At the DFT-PBEsol level, HgGeSb₂ (#160) (ε_[0001] = -0.8%, uniaxial) shows an a-axis lattice constant of 4.507 angstrom, a unit-cell edge length c of 21.52 angstrom, a density of 6.801 g/cm^3, a mean nearest-neighbour distance of 2.684 angstrom, a minimum first-shell distance around Sb of 2.625 angstrom and a maximum distance from Sb to its first-shell neighbors of 2.816 angstrom.